Calculated properties

## Mg-doped layered hexagonal ZnO (66.7% of cation sites, layers held flat), +1% biaxial strain relative to the wurtzite phase's (0001) plane, one Mg32Zn16O48 SQS cell
HSE06 on r²SCAN+rVV10 geometries results
remark: this method missed its lab check
calculated band-gap energy (counting any defect levels): 4.25 eV

## the reaction HCOOH* → HCOO* + H* on Mo(110) precovered with 10.7 O per nm², 1.12 nm² cell
rev-vdW-DF2 results
remark: this method missed its lab check on clean surfaces' barriers; the layer has a lower arrangement that the search missed; counts from the reactant's rearranged layer; the top may be too high, as its layer is in a higher form than the reactant's
transition-state energy relative to that on the clean surface, both referenced to the gas phase: 0.96 eV

## bare TiSi2(001) in the C54 phase, reaction HfCl4 → HfCl3* + Cl* at a full inhibitor layer of 3-hexyne (bound by hexyne → C6H9* + H*; 2.6 per nm²), less one molecule per cell,, 1.57 nm² supercell, gas pressure 10 Pa
transition-state theory on rev-vdW-DF2//r²SCAN+rVV10 results
remark: not checked against measurements; from a constrained structure, not a true saddle; the product can fall back, so it assumes a further step that takes 1 s; the slab has a lower form; with estimated vibrations
base-10 logarithm of the per-site net rate in s⁻¹ at 150 °C, assuming no competing reactions: -6.1
base-10 logarithm of the per-site net rate in s⁻¹ at 250 °C, assuming no competing reactions: -4.9
base-10 logarithm of the per-site net rate in s⁻¹ at 350 °C, assuming no competing reactions: -4.1

## alpha-Al2O3, zinc in an interstitial position, 1E20 defects/cc, defect charge +2, free-carrier scattering off
PBEsol (partly with r²SCAN force constants) + T-matrix and Boltzmann transport results
remark: the same calculation in r2SCAN missed its lab check on dopants that give free carriers; the defect's scattering is probably a little low
mode-averaged phonon-defect scattering rate at ν = 2 THz: 1.7 ns⁻¹
mode-averaged phonon-defect scattering rate at ν = 3 THz: 11 ns⁻¹
mode-averaged phonon-defect scattering rate at ν = 4 THz: 190 ns⁻¹
mode-averaged phonon-defect scattering rate at ν = 6 THz: 170 ns⁻¹
mode-averaged phonon-defect scattering rate at ν = 8 THz: 190 ns⁻¹
mode-averaged phonon-defect scattering rate at ν = 12 THz: 200 ns⁻¹

## polar orthorhombic (Pca21) ZrO2 with Al on 6.25% of the cation sites, Ga on 6.25% of the cation sites and compensating vacancies on 3.12% of the O sites, stress-free, one quasi-random Zr28Al2Ga2O62 cell
r²SCAN+rVV10 results
remark: the polar phase is strongly distorted
volume/cation: 33.56 Å^3
mean polar displacement of the anions from their fluorite sites: 0.173 angstrom

## reaction Ir(MeCp)(cod)* + O* → Ir(cod)* + cyclo[C(CH3)(O)CHCHCHCH]* on Ir(211), cod: 1,5-cyclooctadiene
RPBE//rev-vdW-DF2 results
remark: the saddle is only one stage's, and another may be higher; a much lower path may exist; DFT didn't follow the whole path
Ea relative to separately adsorbed reactants: 2.77 eV

## gas-phase reaction InMe2(acac) → InMe(acac) + Me, acac: acetylacetonato
ωB97M-V//PBE0-D3(BJ) in PySCF results
remark: not checked against measurements
enthalpy of bond dissociation at 298 K: 280.1 kJ/mol

## the gas-phase reaction Hdmap → CH3N(CH3)CH2CHCH2 + H2O, Hdmap: 1-dimethylamino-2-propanol
transition-state theory on ωB97M-V//PBE0-D3(BJ) with Lindemann falloff results
remark: this method missed its lab check on main-group rates
log10 of the pressure-dependent rate constant in s⁻¹ at 300 °C and 100 Pa of N2: -11.7

## ZrAl (Cmcm), Al vacancy
r²SCAN + dilute-defect thermodynamics with r²SCAN vibrations results
remark: this method missed its lab check on diffusion in compounds; uses lower magnetic states in which it wasn't relaxed
log10 of the equilibrium defect concentration per lattice site at 400 °C in the stoichiometric crystal: -15.4
base-10 logarithm of the equilibrium number of defects per lattice site at 400 °C in off-stoichiometric material with 0.2 at.% excess aluminum: -19.0
base-10 logarithm of the equilibrium number of defects per lattice site at 400 °C in off-stoichiometric material with 0.2 at.% excess zirconium: -11.7

## the reaction CO* → C* + O* on Rh(211) precovered with 7.5 O per nm², 1.07 nm² cell
r²SCAN+rVV10//rev-vdW-DF2 results
remark: not checked against measurements; the layer rearranges into a higher form than its reference, and a lower one may exist; the slab's lower magnetic state isn't used
reaction energy with each species adsorbed separately: 1.37 eV

## LiNbO3 (R3c, rhombohedral), structure type LiNbO3, uniaxial strain ⊥ (11-20), laterally clamped
r2SCAN meta-GGA results
remark: on a k-mesh that may miss the band edges
calculated bandgap under a tensile strain of 0%: 4.00 eV
calculated bandgap under a tensile strain of 1.2%: 3.99 eV
calculated bandgap under a tensile strain of 3%: 3.91 eV
calculated bandgap under a tensile strain of 6%: 3.81 eV
calculated bandgap under a tensile strain of 7.5%: 3.77 eV
calculated bandgap under a tensile strain of 8.1%: 3.75 eV

## hcp-Re (21-31) twin GB
PBEsol + Landauer transport results
remark: the same calculation in r2SCAN missed its lab check
resistance–area product (RA): 1.43 fΩ m²
average probability of electron reflection: 62.5 %
areal Landauer conductance: 0.4382 ×10¹⁵ S/m²

## gaseous SbOCl, name: chlorooxoantimony
ωB97M-V//ωB97X-D3(BJ) results
remark: not checked against measurements
VIE: 10.26 eV
ionization energy (adiabatic): 9.89 eV
vertical electron affinity: 1.74 eV
adiabatic electron affinity (EA_a): 1.97 eV
VDE (anion): 2.13 eV

## diamond cubic Si, tantalum in an interstitial position, μ_tot(q = +1) = 2 μB, μ_tot(q = 0) = 1 μB
HISS results
remark: the spin is unsure; this method missed its lab check
(+1/0) CTL above the VBM: 0.88 eV
(+1/0) CTL below the CBM: 0.54 eV
observed: Si (Fd-3m): defect level below the conduction band 0.58 eV (for Ta, donor, interstitial), defect level below the conduction band 0.58 eV (for Ta, donor, probably interstitial)

## gas-phase reaction CH3CH2OH + Si(CH3)(OSiH3)3 → CH4 + Si(OSiH3)3(OCH2CH3), second reactant: a molecular model of a methyl; surface modeled: a low-k organosilicate
ωB97X-D3(BJ) results
R_H–O (reacting bond in reactant 1): 0.96 angstrom
Mayer bond order of the reacting H-O bond in the first reactant: 0.98
reacting Si-C bond distance in reactant 2: 1.84 angstrom
BO_Mayer(Si–C) of the reacting bond in reactant 2: 1.22
q(Si) (Hirshfeld, reacting atom of reactant 2): 0.57 e

## loss of one N atom from adsorbed CH3N to the Al/Co-terminated CoAl(110) surface, leaving CH3* and N*
harmonic transition-state theory on RPBE//rev-vdW-DF2 results
200 °C forward rate constant, log10(k/s⁻¹): -4.4
300 °C forward rate constant, log10(k/s⁻¹): -1.2
400 °C forward rate constant, log10(k/s⁻¹): 1.0
log10 of the site-normalized backward rate constant in s⁻¹ at unit coverages, 300 °C: -0.3